DFT results

CoTi5Si2 [P-4m2, #115] by GGA-PBEsol → E_form -0.54 eV per atom
Ir3Cd7 [Im-3m] by SevenNet-l3i5 (machine-learned potential) → K0 81 GPa
WZr2Hf3N6 [P3m1, #156] by WC → N(E) within ~0.4 eV of EF 0.372 states/eV per atom
Sc3InAl2N6 [Amm2], -2.4% uniaxial strain along [010] by GGA-PBEsol → elastic strain energy 6.561 meV atom⁻¹, uniaxial stress σ (positive in tension) -8.276 GPa